First-principles data

Crystal & System & Functional & Remark & Relative Gibbs energy of the post-reaction complex (25 °C, separated reactants as zero) [kJ mol⁻¹] \\
\hline
Si–N bond-breaking reaction of Si(NH$_{2}$)(OH)$_{2}$-NHSiH$_{3}$ (a cluster representing silicon nitride) with F⁻ and NH$_{4}$⁺ in water & 3 further explicit waters, etchant at 1 mol/L, its parts already together, associative path & ωB97M-V/C-PCM//B3LYP-D4 & this method missed its lab check & -41.1 \\